compound, case, theory, remark, result
N on O's site in amorphous In-Ga oxide (In:Ga = 1:5), "at an O site originally bonded to Ga at 1.86 Å, Ga at 1.89 Å, In at 2.08 Å", HSE06 (relaxed in HSE06), "a learned potential made the glass; not checked against measurements, and a related check on crystals missed; one site in one model; includes a lasting rearrangement of the glass", (0/+) defect level below the bottom of the conduction band 2.19 eV; (−/+) defect level above the top of the valence band 1.65 eV; (0/+) defect level above the top of the valence band 1.10 eV
interstitial O in amorphous In-Zn oxide (In:Zn = 5:1), "at a site where it rests at charge 0 as a peroxide ion, with O bonded to In at 2.19 Å, In at 2.20 Å, In at 2.64 Å, and O bonded to In at 2.13 Å, In at 2.29 Å", HSE06 (relaxed in HSE06), "a learned potential made the glass; not checked against measurements, and a related check on crystals missed; one site in one model; includes a lasting rearrangement of the glass; a lower form of another sort isn't counted", (−/0) defect level below the bottom of the conduction band 0.18 eV; (−/0) defect level above the top of the valence band 1.82 eV
H interstitial in 4:1:1 (In:Sn:Zn) amorphous In-Sn-Zn oxide, averaged over sites, HISS, "a learned potential made the glass; not checked against measurements; some of its traps are shallow in r2SCAN, and may ionise in a larger cell", "(−/+) defect level below the bottom of the conduction band -0.76 eV; (+1/-1) charge transition level below the conduction band minimum, after any downhill hop in each charge state -0.77 eV"
an O vacancy in amorphous In-Ga-Zn oxide (In:Ga:Zn = 2:1:1), mean over 3 sites with 2 In + 1 Ga around the O site, HSE, "a learned potential made the glass; not checked against measurements; the RPA puts such levels lower in energy; some of its traps are shallow in r2SCAN, and may ionise in a larger cell", "(0/2+) defect level below the bottom of the conduction band -0.14 eV; (+2/0) charge transition level below the conduction band minimum, after any downhill hop in each charge state -0.48 eV"